Computed values

crystal & functional & remark & log10 of an upper bound on the high-pressure rate constant in s⁻¹ (200 °C) & log10 of an upper bound on the high-pressure rate constant in s⁻¹ (300 °C) & log10 of an upper bound on the high-pressure rate constant in s⁻¹ (400 °C) \\
\hline
the gas-phase reaction Co(MeCp)(CO)2 → Co(CO)2 + MeCp & a collision-limit estimate on ωB97M-V//PBE0-D3(BJ) & not checked against measurements; unsure, as CCSD(T) disagrees & -15.3 & -9.2 & -4.9 \\
the gas-phase reaction La(iBu)3 → La(iBu)2 + iBu & a collision-limit estimate on PBE0-D3(BJ) & not checked against measurements & -8.7 & -3.5 & 0.2 \\